Simulation summary

r2SCAN+rVV10 gives glassy Hf0.51Si0.27Nb0.22Ox (remark: a learned potential made the glass) a ρ of 6.242 g cm⁻³, a Young's modulus of elasticity of 109.532 GPa, an average cation coordination number of 5.479, an average nearest-neighbor bond length of 1.974 Å and a formation energy of -3.293 eV per atom. DFT-r2SCAN predicts that amorphous Cu44Zr44Al8Co2Hf2 (remark: a learned potential made the glass) has a harmonic specific heat at 100 K of 0.222 J/(g K), a harmonic specific heat at 150 K of 0.273 J/(g K), a harmonic specific heat at 200 K of 0.296 J/(g K), a harmonic specific heat at 250 K of 0.308 J/(g K), a harmonic specific heat at 300 K of 0.315 J/(g K) and a harmonic specific heat at 400 K of 0.323 J/(g K).